Q: What does ωB97M-V/SMD//B3LYP-D4 give for the aqueous reaction with reactants S(O)₂(OH)(OOH) and Ge(GeH₃)₄ and products H₂SO₄ and Ge(GeH₃)₃(OGeH₃) (undissociated species, c = 1 mol/L, pure H2O as implicit solvent only) (remark: checked against only a few measurements)?
A: The free energy of reaction ΔGr (T = 25 °C) is -351.1 kJ/mol and the electronic reaction energy ΔE is -352.1 kJ/mol.

Q: What does DLPNO-CCSD(T)/CBS//B3LYP-D4 plus ωB97M-V/SMD solvation give for the aqueous reaction H3PO4 + H4O7Si4 (SMILES O[Si]12O[SiH]3O[SiH](O[SiH](O3)O1)O2) → H7O11PSi4 (SMILES O=P(O)(O)O[Si]1(O)O[SiH]2O[SiH](O)O[SiH](O2)O1) (undissociated species, c = 1 mol/L, pure H2O as implicit solvent only) (remark: checked against only a few measurements)?
A: The free energy of reaction ΔGr (T = 25 °C) is -52.6 kJ/mol.